DFT results

Task: estimate the PBE result for TiWCu4 [F-43m, No. 216].
Answer: density of states within about 0.4 eV of the Fermi level 1.132 states/eV per atom, spin polarisation near the Fermi level -10.67 % and largest spin moment on one atom 0.650 μB